First-principles data

monoclinic Cd6ZnMgS3Se5 (space group Cm, No. 8); DFT-PBE; mean distance from Mg to its 4 nearest neighbours: 2.580 Å; mean distance from Zn to its 4 nearest neighbours: 2.494 Å
orthorhombic Zn2MgCdO4 (space group Amm2, No. 38); DFT-PBEsol; mean distance from Mg to its 4 nearest neighbours: 1.999 Å
monoclinic Zn3Cd2MgO6 (space group C2, No. 5); DFT-PBE; mean distance from Mg to its 4 nearest neighbours: 1.997 Å; mean distance from Cd to its 4 nearest neighbours: 2.202 Å
orthorhombic ZnMgO2 (space group Cmmm, No. 65); DFT-PBE; mean distance from Mg to its 4 nearest neighbours: 1.987 Å
Mg2Zn4S3Te3 (space group Cm); DFT-r2SCAN; mean distance from Mg to its 4 nearest neighbours: 2.630 Å; mean distance from Zn to its 4 nearest neighbours: 2.506 Å
Mg2ZnCd3O6 (space group Cm); DFT-PBEsol; mean distance from Mg to its 4 nearest neighbours: 1.985 Å; mean distance from Cd to its 4 nearest neighbours: 2.202 Å